| formula | space group | system | method | remark | result |
|---|---|---|---|---|---|
| bare Ru(0001) | - | band of the skeletal bend at C bonded to Ni, O and Ru (mixed with the skeletal bend at Ni bonded to three C and three Ru; skeletal bend at Ru bonded to C, Ni and 9 Ru; the higher in wavenumber of 2 such; 2 modes per cell) at the reacting site after the step Ni(CO)4 → Ni(CO)3* + CO*, 1.0 nm² cell | DFT-PBEsol | such values missed their lab check in r2SCAN+rVV10; the product may have lower forms | mean harmonic wavenumber weighted by IR intensity 412 1/cm |
| alpha-cristobalite SiO$_2$ (101) surface carrying 4.9 × 10¹⁴ single silanols/cm² | - | band of the Ga-O stretch of OH bonded to Ga (one mode per cell) at the reacting site after the step Ga-O-H* + HfCl4 → Ga-O-HfCl3* + HCl (earlier: GaMe3 binds at O-H and loses Me as CH4, then H2O replaces the grafted group's Me with OH, releasing CH4 (twice)), cell covering 1.6 square nanometres | DFT-PBEsol | such values missed their lab check in r2SCAN+rVV10; another conformer than in r2SCAN+rVV10; the product may have lower forms; less sure, as it couples to atoms that were held | ω$_{harm}$ 649 1/cm |
| cubic yttrium oxide | - | ($\mathrm{O_{i}}$–$\mathrm{Si_{Y}}$) defect complex, charge -1, C1 symmetry, local vibrational mode: the highest of 5 found about its light atoms, mainly a stretch of Si-O | HSE06 at r2SCAN's lattice | its lab check passed, but had no case like this | harmonic vibrational wavenumber 942 1/cm |
| aluminum nitride | - | ($\mathrm{N_{i}}$–$\mathrm{B_{Al}}$) defect complex, charge -1, Cs symmetry, local vibrational mode: the 2nd highest of 3 | RPBE at r2SCAN's lattice | - | harmonic vibrational wavenumber 964 1/cm |
| gallium nitride | - | ($\mathrm{S_{N}}$–$\mathrm{B_{Ga}}$) defect complex, charge +1, Cs symmetry, local vibrational mode: the 5th highest of 8, in a phonon gap | DFT (r2SCAN) | its lab check passed, but had no case like this | harmonic vibrational wavenumber 451 1/cm; harmonic local-mode frequency with boron-10 substituted for the defect's boron-11 atom 455 1/cm |
| anatase titanium dioxide | - | ($\mathrm{N_{O}}$–$\mathrm{Al_{Ti}}$) defect complex, charge +4, C1 symmetry, local vibrational mode: the 3rd highest of 4 | DFT (r2SCAN) | its lab check passed, but had no case like this; the structure may be metastable in r2SCAN; may lie within the host's longitudinal optical band | harmonic vibrational wavenumber 924 1/cm; harmonic wavenumber after ¹⁴N → ¹⁵N isotopic substitution at the defect N atom 920 1/cm |
| zinc-blende SiGe | F-43m | B on Si's site next to a vacancy of Si, an ordered alloy, charge 0, Cs symmetry, local vibrational mode: the 3rd highest of 3, mainly a stretch of Ge-B | PBEsol at r2SCAN's lattice | the cell may be too small; may depend on the cell's size and k-points | harmonic vibrational wavenumber 490 1/cm |
| HfO2 | Pca21 | C on O's site next to C on O's site, charge -1, at a 4-fold site of O, C1 symmetry, local vibrational mode: the 2nd highest of 2, an asymmetric Hf-C-Hf stretch | RPBE at r2SCAN's lattice | its lab check passed, but had no case like this; may lie within the host's longitudinal optical band | harmonic vibrational wavenumber 815 1/cm |
| amorphous InGaZnO4 with 6.9 OH per nm² | - | band of the Si-N stretch of NH bonded to C and Si (mixed with the rock of SiH2 bonded to N and O; one mode per cell) at the reacting site before the step O-H* + O-SiH2(NHtBu)* → (O)2SiH2* + tBuNH2 (earlier: SiH2(NHtBu)2 binds at O-H and loses NHtBu as tBuNH2), 1.2 nm² cell | DFT-PBEsol | such values missed their lab check in r2SCAN+rVV10; one small patch, and a learned potential made the glass | ω$_{harm}$ 589 1/cm |
| clean Al(111) | - | band of the rock of CH3 bonded to N (the 2nd highest in wavenumber of 3 such; 4 modes per cell) at the reacting site after the step Hf(NMe2)4 → Hf(NMe2)3* + NMe2*, cell covering 1.1 square nanometres | rev-vdW-DF2 | such values missed their lab check in r2SCAN+rVV10; the product may have lower forms | mean harmonic wavenumber weighted by IR intensity 1108 1/cm |
| Si(001)-(2×1):H surface (termination intact outside the sites involved) | - | band of the symmetric Si-B stretch of BH2 bonded to two Si (one mode per cell) at the reacting site after the step B2H6(g) → BH3* + BH3(g) (at the two atoms of one dimer (bare Si and bare Si)), cell covering 2.4 square nanometres | DFT-PBEsol | the product may have lower forms | ω$_{harm}$ 586 1/cm |
| indium phosphide | - | ($\mathrm{Va_{P}}$–$\mathrm{C_{P}}$) defect complex, charge 0, C1 symmetry, local vibrational mode: the 3rd highest of 3, mainly a stretch of In-C | DFT (r2SCAN) | - | harmonic vibrational wavenumber 479 1/cm; harmonic vibrational frequency (64-site supercell, single k-point) 480 1/cm; harmonic frequency with ¹³C substituted for ¹²C at the defect C atom 461 1/cm |